rev-vdW-DF2 gives an ordered monolayer of the thiol C6H5F9S (R-SH → RS* + ½ H2, R = 1H,1H,2H,2H-perfluorohexyl) on bare Pt(111) (3.75 molecules per nm², 1 per cell) (remark: this kind of calculation missed its lab check) a coating thickness t (highest atom of the surface before coating to highest atom of the monolayer, H ignored) of 9.2 Å.